ωB97M-V//ωB97X-D3(BJ) gives gaseous SnCl4(NCMe) (name: (acetonitrile)tetrachlorotin) (remark: not checked against measurements) a vertical ionization energy of 10.95 eV, an adiabatic ionization energy of 9.78 eV, a vertical electron affinity of 0.70 eV, an adiabatic electron affinity (the anion is in loosely held pieces) of 2.60 eV and an anion vertical detachment energy (the anion is in loosely held pieces) of 4.14 eV.
PBE0-D3(BJ)//ωB97X-D3(BJ) gives gaseous Si(tBu)F3 (name: (tert-butyl)trifluorosilane) (remark: not checked against measurements) a vertical ionization energy of 10.70 eV and an adiabatic ionization energy of 9.67 eV.
ωB97M-V//ωB97X-D3(BJ) predicts that gaseous GaF2Cl (name: chlorodifluorogallium) has a vertical ionization energy of 12.87 eV.
CCSD(T)//ωB97X-D3(BJ) gives gaseous AsH(SiH3) (name: hydrido(silyl)arsenic) (remark: not checked against measurements) a vertical ionization energy of 9.02 eV, an adiabatic ionization energy (the cation is rearranged) of 8.09 eV, a vertical electron affinity of 1.63 eV, an adiabatic electron affinity of 1.77 eV and an anion vertical detachment energy of 1.89 eV.
CCSD(T)//ωB97X-D3(BJ) predicts that gaseous HfCl3(SMe) (name: trichloro(methanethiolato)hafnium) (remark: not checked against measurements) has a vertical ionization energy of 9.87 eV, an adiabatic ionization energy of 9.30 eV, a vertical electron affinity of 0.42 eV, an adiabatic electron affinity of 1.01 eV and an anion vertical detachment energy of 1.84 eV.
B2GP-PLYP-D3(BJ)//ωB97X-D3(BJ) predicts that gaseous AlMe(OH) (name: hydroxo(methyl)aluminium) (remark: not checked against measurements) has a vertical ionization energy of 7.41 eV, an adiabatic ionization energy of 6.55 eV, a vertical electron affinity of 0.73 eV, an adiabatic electron affinity of 0.97 eV and an anion vertical detachment energy of 1.19 eV.
r2SCAN-D4//ωB97X-D3(BJ) predicts that gaseous Hf(NH2)4 (name: tetraamidohafnium) (remark: not checked against measurements) has a vertical ionization energy of 8.16 eV and an adiabatic ionization energy of 7.88 eV.
B2GP-PLYP-D3(BJ)//ωB97X-D3(BJ) predicts that gaseous SnCl3(NCO) (name: trichloro(isocyanato)tin) (remark: not checked against measurements) has a vertical ionization energy of 11.59 eV, an adiabatic ionization energy of 10.93 eV, a vertical electron affinity of 1.25 eV, an adiabatic electron affinity of 2.54 eV and an anion vertical detachment energy of 3.87 eV.
PBE0-D3(BJ)//ωB97X-D3(BJ) predicts that gaseous Ga(NCO) (name: (isocyanato)gallium) (remark: not checked against measurements) has a vertical ionization energy of 10.28 eV, an adiabatic ionization energy of 9.71 eV, a vertical electron affinity of 0.29 eV, an adiabatic electron affinity of 0.39 eV and an anion vertical detachment energy of 0.51 eV.
B2GP-PLYP-D3(BJ)//ωB97X-D3(BJ) predicts that gaseous ScI2 (name: scandium diiodide) (remark: not checked against measurements) has a vertical ionization energy of 7.22 eV, an adiabatic ionization energy of 6.87 eV and an adiabatic electron affinity of 1.63 eV.
ωB97M-V//ωB97X-D3(BJ) predicts that gaseous InMe3(NH3) (name: amminetrimethylindium) (remark: not checked against measurements) has a vertical ionization energy of 8.48 eV and an adiabatic ionization energy of 7.48 eV.
PBE0-D3(BJ)//ωB97X-D3(BJ) predicts that gaseous PdI (name: palladium monoiodide) (remark: not checked against measurements; includes a large, rough spin-orbit shift) has a vertical ionization energy of 8.68 eV and an adiabatic electron affinity of 2.14 eV.